1. cubic ZnS:I (F-43m) with I_S on 3.12% of S sites, 8.0×10²⁰ cm⁻³, periodic array of neutral dopants, at the undoped r2SCAN lattice, no spin-orbit coupling: TASK on r²SCAN geometries (remark: not checked against measurements) shift of the valence band maximum on doping, referenced to the host atomic cores -0.026 eV, remaining spectral weight at the top of the valence band 98 %, atom-projected weight of I at the valence band edge E_V 2.0 %, E_C(doped) − E_C(undoped) with the host cores aligned -0.131 eV, remaining spectral weight at the bottom of the conduction band 85 %, I contribution to the conduction band minimum 0.3 %
2. polar orthorhombic (Pca21) HfO2 with Er on 6.25% of the cation sites and compensating vacancies on 1.56% of the O sites, (001) film at -2% biaxial strain, one quasi-random Hf30Er2O63 cell: r²SCAN+rVV10 average QTAIM atomic charge of O -1.36 e